DFT results

| crystal | symmetry | theory | volume [Å³/atom] |
|---|---|---|---|
| AlCu₄Ti | Cmmm, no. 65 | EAM (force field) | 13.9 |